amorphous In-Ga-O with In:Ga = 1:2, Ga atom (bonded to 5 O; 2.72 Å from the defect) at interstitial H (charge +1; as a hydroxyl; nearest metals In at 2.5 Å, In at 2.5 Å, In at 2.7 Å, Ga at 2.7 Å and Ga at 2.7 Å) / HSE06 on r2SCAN geometries (remark: such values missed their lab check; a learned potential made the glass) / ⁷¹Ga quadrupolar coupling constant C_Q: -16.3 MHz
surface reaction SiCl3F_ads → SiCl3_ads + F_ads on Ti5Si3(0001), Si/Ti termination / harmonic transition-state theory on optB88-vdW//rev-vdW-DF2 (remark: the same calculation in rev-vdW-DF2 missed its lab check on barriers; the program warned about an electronic state; the barrier may be too low, as DFT didn't follow the whole path) / decadic logarithm of the forward rate coefficient in s⁻¹ at 200 °C: 8.9 / decadic logarithm of the forward rate coefficient in s⁻¹ at 300 °C: 9.5 / decadic logarithm of the forward rate coefficient in s⁻¹ at 400 °C: 9.9 / log10(k_rev/s⁻¹) at 300 °C, per site at unit coverages: -4.6 / base-10 logarithm of the reactive sticking coefficient at 300 °C: 0.0
loss of C2H5 from adsorbed Al(C2H5)3, giving Al(C2H5)2* and C2H5*, on Al-terminated Al3Ti(110) already carrying 2.9 CH3CH(CH3)O per nm², 1.4 nm² cell / harmonic transition-state theory on r2SCAN+rVV10//rev-vdW-DF2 (remark: the same calculation in rev-vdW-DF2 missed its lab check on clean surfaces' barriers; the layer rearranges into a lower form than its reference; any barrier to entering the layer is left out; may be too fast, as any rise to the separated fragments isn't counted) / log₁₀ of the reaction probability per gas-surface collision at 300 °C, without blocking by the layer: -0.6
GaF3(01-12) surface at a six-coordinate site, reaction Ga* + 3 F* + HCOOH(g) → Ga vacancy + GaF2(HCOO)(g) + HF(g) at a top Ga atom (originally bonded to 6 F), 2.01 nm² cell / HSE06-D3(BJ)//r2SCAN+rVV10 (remark: r2SCAN+rVV10 missed its lab check on which materials etch) / energy of the overall reaction per atom removed: 3.67 eV
gaseous SbH(iPr)2, name: hydridodiisopropylantimony / ωB97X-D3(BJ) / ZPE: 5.317 eV
one adsorbed V atom on an Ta(110) substrate / RPBE (remark: the same calculation in r2SCAN+rVV10 missed its lab check on barriers) / lowest hopping diffusion barrier: 0.328 eV
aqueous SiF3-NHBH2 + H3PO4 reaction (Si–N cleavage, SiBN cluster model), 3 further explicit waters, etchant at 1 mol/L, associative path / ωB97M-V/SMD//B3LYP-D4 (remark: this method missed its lab check; the change with temperature is unreliable; ωB97M-V's Si-N barriers are far below those from measured etch rates) / activation free energy at 80 °C (largest rise from the reactants or any earlier minimum): 73.6 kJ mol⁻¹ / log10 of the per-bond transition state theory rate in s⁻¹ at 80 °C in 1 M etchant: 2.0 / activation free energy at 160 °C (largest rise from the reactants or any earlier minimum): 90.3 kJ mol⁻¹ / log10 of the per-bond transition state theory rate in s⁻¹ at 160 °C in 1 M etchant: 2.1
gas-phase ion-pair formation e⁻ + CoCp(CO)(py) → CoCp(py)⁻ + CO⁺ + e⁻, py: pyridine / r2SCAN-D4//ωB97X-D3(BJ) (remark: not checked against measurements; the double hybrid and the other functionals disagree; a ground state's spin is unsure) / thermochemical threshold at 0 K: 14.62 eV
MoO2Br2 adsorbed on the Si-terminated Mo3Si(110) surface precovered with 20.7 Si atoms/nm², 1.35 nm² cell / rev-vdW-DF2 (remark: the surface itself rearranges; the layer rearranges into a lower form than its reference; an adsorbed state may be short-lived; the layer is metastable) / smallest bond length between Mo of the adsorbate and Si of the surface: 2.58 Å / smallest bond length between Br of the adsorbate and Si of the surface: 2.34 Å / smallest bond length between O of the adsorbate and Si of the surface: 1.65 Å / length of the longest Mo-Br bond within the adsorbed species: 2.94 Å / length of the longest Mo-O bond within the adsorbed species: 1.97 Å
Ge(110) surface with each topmost Ge atom bonded to one H atom, etch step (*Ge)(*GeH)2GeBr + HBr(g) → (*GeH)2GeBr2 + *GeH (HBr breaking the Ge-Ge back bond), 1.36 nm² cell / r2SCAN+rVV10 / product Ge-Br bond length (new bond): 2.34 Å / product Ge-H bond length (new bond): 1.54 Å
iodine-doped CdTe (F-43m) with a dopant concentration of 9.0×10²⁰ atoms/cm³ (6.25% of the tellurium replaced), periodic array of neutral dopants, at the undoped r2SCAN+rVV10 lattice, no spin-orbit coupling / HSE06 on r2SCAN geometries (remark: not checked against measurements) / Fermi level position above the conduction band edge of the undoped host in the rigid-band approximation (RBA) at the same electron count: 1.191 eV / N(E_F) of the undoped host with rigid bands filled to the same electron concentration: 4.8e+21 per eV per cm³
AlH3(N(CH3)3)(a) → AlH3(a) + N(CH3)3(a) over Mo (110) at a Cl precoverage of 8.0 per nm², 1.12 nm² cell / r2SCAN+rVV10//rev-vdW-DF2 (remark: the same calculation in rev-vdW-DF2 missed its lab check on clean surfaces' barriers; the layer rearranges into a higher form than its reference, and a lower one may exist; it may split as it lands; the barrier may be too high, as the path starts above the reactants' lowest state; only an estimate, as no saddle converged) / activation energy from the adsorbed reactant: 2.36 eV
SiO2 (silicon dioxide) [P42/mnm, no. 136], rutile-type structure, in tension along [110], other stresses relaxed / GGA-PBEsol / true stress at 1% elongation: 5.34 GPa / true stress at 2.5% elongation: 12.4 GPa
peracetic acid oxidation of the Si–C bond of the low-k organosilicate model cluster Si(OH)2F–CH3 in water, 3 further explicit waters, etchant at 1 mol/L, multistep oxidation / ωB97M-V/C-PCM//B3LYP-D4 (remark: this method missed its lab check; probably too high, as this functional overestimates saddles with a long O-O bond) / Gibbs energy of the second transition state relative to the separated reactants (C-O forms, Si-C breaks and O-O breaks, 25 °C): 160.0 kJ/mol
vacancy of W beside an adatom of H in free-standing monolayer 2H-WSe2 / r2SCAN+rVV10 (remark: such values missed their lab check) / E_c − ε(−/2−): -0.19 eV
cubic scandia [Ia-3, no. 206], Sc-site Mg next to an O vacancy defect, in its lowest form at each charge / r²SCAN (remark: not checked against measurements) / defect relaxation volume in charge state +1 at E_F = E_VBM: -0.2 Å³ / V_rel (q = +1, E_F = CBM): 1.1 Å³ / (dE_f/dε_∥)_min over orientations, (001) biaxial strain, tension positive, q = +1, E_F = E_VBM: -5 meV/% / upper bound over defect orientations of the formation energy change per unit tensile biaxial strain in the (001) plane, charge +1, Fermi level at VBM: 9 meV/% / dE_f/dε for uniaxial stress ∥ [110] (ε > 0 in tension, q = +1, E_F = E_VBM, min. over orientations): -27 meV/% / upper limit over orientations of the formation energy vs. tensile strain slope, uniaxial stress along [110], charge +1, Fermi energy at the valence band edge: 32 meV/%
clean InP(110), surface In atom (bonded to 3 P, and to Cl of the adsorbate; 0.3 Å below the adsorbate-free surface's top heavy atom) beside reacted Si2Cl6 (split into Cl5Si2 (on P) and Cl (on In)), coverage 0.68 per nm² / HSE06 ΔSCF on r2SCAN+rVV10 geometries (remark: its lab check passed, but had no case like this; its calibration, in a metal, may not carry over; other products may be lower) / In 3d5/2 binding energy (referenced to the vacuum level of the adsorbate-free surface, calibrated to one measured line): 449.26 eV
amorphous Ga-Zn-O with Ga:Zn = 1:2, Ga atom (with a share of the trapped electrons; neighbours O at 1.84, 1.88 and 2.14 Å; nearest metal Ga at 2.56 Å; 1.49 Å from the defect) at an O vacancy holding one H (charge -1; as H on metal; the missing O was bonded to 3 Ga; nearest metals Ga at 1.5 Å, Ga at 1.9 Å, Ga at 2.0 Å, Zn at 2.5 Å and Zn at 3.4 Å) / HSE06 on r2SCAN geometries (remark: such values missed their lab check; a learned potential made the glass; it may ionize in a larger cell; metals trap two of the electrons, and in HSE06 such forms are almost never as stable as charge +1) / ⁷¹Ga quadrupolar coupling constant C_Q: 38.5 MHz / quadrupolar asymmetry parameter η_Q: 0.60
Si(100)-(2×1), with one H on each dimer atom, band of the symmetric stretch of H bonded to Ru and Si (mixed with the antisymmetric stretch of H bonded to Ru and Si; one mode per cell) at the reacting site after the step Si-H* + Ru(EtCp)(dmpd) → Si-Ru(EtCp)* + Hdmpd (dmpd = 2,4-dimethylpentadienyl), 1.2 nm² cell / r2SCAN+rVV10 (remark: the product may have lower forms) / harmonic frequency: 1629 cm^-1 / harmonic frequency with H replaced by D: 1157 cm^-1
wurtzite BeO with Zn on 33.3% of the cation sites, stress-free, one quasi-random Be32Zn16O48 cell, uniform polarization reversal through the layered hexagonal structure / r2SCAN+rVV10 / half of the polarisation reversal 2P_s along the c-axis: 108.9 μC/cm2 / mean distance moved by the anions relative to the cations: 1.136 Å / effective charge per anion over the polarization reversal path: -1.98 e
3C-gallium(III) phosphide, P-site Te next to a Ga vacancy defect, charge -2, atom: P with 3 Ga at 2.31 to 2.32 Å, 2.2 Å from the defect / r²SCAN / net Bader charge on P in the ground state: -0.70 e / change in P Bader charge relative to the perfect crystal: 0.10 e
Ru(OH)F4 + H2O → Ru(OH)2F3 + HF (gas-phase protonolysis) / transition-state theory with Eckart tunneling on r2SCAN-D4//ωB97X-D3(BJ) (remark: the same calculation in ωB97M-V missed its lab check on rates; needs a change of spin, so may be far slower; overstated, as the saddle lies below the reactants) / log10 of the high-pressure-limit rate constant (cm³ molecule⁻¹ s⁻¹) at 100 °C on the quartet surface: -10.7 / log10 of the high-pressure-limit rate constant (cm³ molecule⁻¹ s⁻¹) at 200 °C on the quartet surface: -10.6 / log10 of the high-pressure-limit rate constant (cm³ molecule⁻¹ s⁻¹) at 300 °C on the quartet surface: -10.6 / log10 of the high-pressure-limit rate constant (cm³ molecule⁻¹ s⁻¹) at 400 °C on the quartet surface: -10.6
Al3Ir [P63/mmc], free-standing 1.35 nm diameter [2-1-10] nanowire, 40 atoms per repeat, as Al30Ir10 / r²SCAN (remark: not checked against measurements) / energy ΔE above the bulk crystalline phase (T = 0 K): 0.483 eV atom⁻¹ / excess energy normalized by the nominal surface area at 0 K: 1.71 J m-2
the gas-phase ligand exchange Ru(Me-amd)2(CO)2 + BCl3 → Ru(Me-amd)Cl(CO)2 + BCl2N(C(CH3)(NCH3))(CH3), Me-amd: N,N'-dimethylacetamidinate / r2SCAN-D4//ωB97X-D3(BJ) (remark: not checked against measurements) / 298 K enthalpy of the transition structure for elementary step 1 of 2 on the singlet PES relative to infinitely separated reactants: -55.8 kJ mol⁻¹
bixbyite indium(III) oxide [Ia-3, no. 206], In-site Ga next to In-site Ga, charge +1, spin 1/2, on the In site with 6 O at a mean 2.18 Å and the In site with 6 O at a mean 2.19 Å, about C1 symmetry, nucleus: In with 6 O at 2.12 to 2.31 Å, 2.31 Å from the atom with the most spin / HSE06 (remark: the isotropic part lacks core polarization) / A(¹¹⁵In) principal value (smallest in magnitude): -44.4 MHz / indium-115 hyperfine tensor eigenvalue with the second-largest absolute value: -46.2 MHz / largest-magnitude principal value of the ¹¹⁵In hyperfine tensor: -51.9 MHz
gas-phase dissociative ionization e⁻ + Nb(SiMe3)Cl4 → NbCl4 + SiMe3⁺ + 2 e⁻ / B2GP-PLYP-D3(BJ)//ωB97X-D3(BJ) (remark: not checked against measurements) / thermochemical threshold at 0 K: 7.96 eV
amorphous Ga-Zn-O with Ga:Zn = 2:1, O atom (bonded to 2 Ga and 1 Zn; to 2 Ga without the defect; 3.97 Å from the defect) at interstitial H (charge +1; as a hydroxyl; nearest metals Ga at 2.3 Å, Zn at 2.6 Å, Zn at 2.6 Å, Ga at 3.1 Å and Zn at 3.1 Å) / LAK on r2SCAN geometries (remark: such values missed their lab check; a learned potential made the glass) / ¹⁷O quadrupolar coupling constant C_Q: 4.89 MHz
the aqueous cleavage of the Si-O bond of Si(OH)2F-OH by HF2⁻ with NH4⁺, 3 further explicit waters, etchant at 1 mol/L, its parts already together, associative path / PBE0-D3(BJ)/SMD//B3LYP-D4 (remark: this method missed its lab check; the change with temperature is unreliable) / log₁₀(k_TST/s⁻¹) per bond (80 °C, [preassociated etchant] = 1 M): 6.5
clean AlAs(001)-c(4×4)β, reaction PH2C(CH3)3(g) → PHC(CH3)3* + H* (dissociative adsorption) at the two atoms of one dimer (bare As and bare As), the dimer is the middle one of its block, 1.28 nm² cell / r2SCAN+rVV10 (remark: not checked against measurements) / reactant adsorption energy (negative if bound): -0.46 eV / reaction energy from the separated reactants to the product, at the best site found: -0.54 eV
SiH3I adsorbed on the Co/Si-terminated CoSi2(110) surface / rev-vdW-DF2 (remark: this method missed its lab check on binding energies) / G_ads (harmonic), 10 Pa, 200 °C: -0.21 eV / G_ads (harmonic), 10 Pa, 300 °C: 0.05 eV / G_ads (harmonic), 10 Pa, 400 °C: 0.30 eV
S diffusion along the coincidence interface between Rh (111) and the N-terminated (0001) face of WC-type TaN, matched at 16:13 surface cells, rotated by 13.9°, TaN strained by 1.5% and 1.5% / GGA-PBEsol (remark: the same calculation in r2SCAN missed its lab check; an idealized interface) / energy difference between substitutional S and the most stable state of S there: 0.00 eV / E(S_Rh + V_Rh pair) − E(most stable S state there): 0.26 eV
ZrSiO4 (zirconium orthosilicate) [I41/amd, no. 141], Zr-site Y next to an O vacancy defect, charge 0, spin 1/2, about Cs symmetry, nucleus: O with 1 Si at 1.63 Å and 2 Zr at 2.13 to 2.32 Å, 3.31 Å from the atom with the most spin, mean of 2 alike / HSE06 (remark: this charge is never the stable one) / ¹⁷O HFC principal value A_ii (lowest in magnitude): -1.71 MHz / principal component of A(¹⁷O) with the second-largest magnitude: -1.86 MHz / largest-magnitude principal value of the ¹⁷O hyperfine tensor: -6.56 MHz / core-polarisation term of the isotropic ¹⁷O HFCC: 1.07 MHz